First-principles data

When a neutral oxygen vacancy (site 1 of 6) in triclinic BaLaMnNbO6 [P1] (30-site supercell) is calculated with AM05 (remark: not the ground state; doubtful), the cell spin magnetic moment is 13 μ_B and the maximum site-projected spin moment is 4.289 μ_B.

When a neutral cesium vacancy in trigonal Cl6Cs2Pb [P-3] (27-site supercell) is calculated with TM, the cell spin magnetic moment is 1 μ_B and the maximum site-projected spin moment is 0.071 μ_B.

When a neutral nitrogen vacancy (site 1 of 8) in monoclinic Al2Ga5N8Sc [Cm] (32-site supercell) is calculated with r2SCAN, the cell spin magnetic moment is 1 μ_B and the maximum site-projected spin moment is 0.111 μ_B.

When a neutral Cd vacancy (site 1 of 3) in CsLiCd3O4 [Cm] (27-atom cell) is calculated with SCAN, the cell spin magnetic moment is 2 μ_B and the maximum site-projected spin moment is 0.687 μ_B.